DFT results

[HSE06-D3(BJ)//r²SCAN+rVV10] α-cristobalite SiO2(101) with 4.9 NH2 per nm², etch step (*O)SiF3 + HF(g) → *OH + SiF4(g) (HF breaking the last Si-O back bond; once the site has reacted with 2 HF), 1.63 nm² supercell (remark: the surface is metastable, as it has a lower form): theoretical band gap of the thin slab before the reaction step, including surface states = 6.13 eV, HOMO level of the slab before the etch step (E_vac = 0) = -6.96 eV, position of the slab's lowest empty level prior to reaction, with the vacuum level set to zero = -0.83 eV, theoretical thin-slab band gap including surface states at the transition state = 6.23 eV, theoretical band gap Eg of the thin slab after reaction (surface states included, any gas-phase product removed) = 6.07 eV, E_HOMO of the reacted slab (E_vac = 0, any gas product removed) = -6.80 eV